When a copper dopant on an indium site (CuIn) in cubic In₂O₃ (In site with 6 O ligands, mean bond length 2.19 Å, net spin moment 2 μB when the charge is 0 and 1 μB when it is -1, metastable geometry at charge 0) is calculated with r2SCAN + one-dimensional multiphonon theory with HSE06 coupling (remark: other routes probably dominate; such values missed their lab check badly, and real capture can be far faster), the direct multiphonon electron capture cross-section at 300 K, charge state 0 is 2.8e-18 cm².

We ran HSE06 + one-dimensional multiphonon theory on a cadmium dopant on a silicon site (CdSi) in quartz (SiO₂) in P3₂21 (total magnetic moment 0 μB for q = 0 and 1 μB for q = -1) (remark: it has rearranged away from the named sites; a lower electronic state was found; the carrier changes its orbital on the way; one vibration describes it poorly; near or past the s-wave limit, so it only shows fast capture; such values missed their lab check badly, and real capture can be far faster) and found that its direct non-radiative multiphonon capture cross-section for holes at 300 K, defect initially in charge state -1 is 1.5e-11 cm², its direct non-radiative multiphonon capture cross-section for holes at 150 K, defect initially in charge state -1 is 3.2e-11 cm², its direct non-radiative multiphonon capture cross-section for holes at 450 K, defect initially in charge state -1 is 9.6e-12 cm², its direct multiphonon hole capture coefficient at 300 K for the defect in charge state -1 is 8.6e-05 cm³/s and its Ea of the hole-capture cross-section σp(T) around 300 K (initial charge state q = -1) is -0.03 eV.

We ran HSE06 + one-dimensional multiphonon theory on a lithium dopant on a gallium site (LiGa) in monoclinic Ga₂O₃ (Ga site with O coordination number 4 and average bond distance 1.84 Å, supercell moment 2 μB for charge 0, 1 μB for charge -1) (remark: the carrier changes its orbital on the way; the host also self-traps holes; from an extrapolated curve; near or past the s-wave limit, so it only shows fast capture; such values missed their lab check badly, and real capture can be far faster) and found that its direct non-radiative multiphonon capture cross-section for holes at 300 K, defect initially in charge state -1 is 6e-14 cm², its direct non-radiative multiphonon capture cross-section for holes at 150 K, defect initially in charge state -1 is 1.2e-13 cm², its direct non-radiative multiphonon capture cross-section for holes at 450 K, defect initially in charge state -1 is 3.9e-14 cm², its direct multiphonon hole capture coefficient at 300 K for the defect in charge state -1 is 3.6e-07 cm³/s and its Ea of the hole-capture cross-section σp(T) around 300 K (initial charge state q = -1) is -0.03 eV.

When an iridium dopant on a silicon site (IrSi) in 4H-SiC in P6₃mc (h configuration on the Si sublattice, M(q = -1) = 2 μ_B, M(q = -2) = 3 μ_B) is calculated with DD-r2SCAN + one-dimensional multiphonon theory with HSE06 coupling (remark: such values missed their lab check badly, and real capture can be far faster), the direct multiphonon electron capture cross-section at 300 K, charge state -1 is 1.8e-17 cm².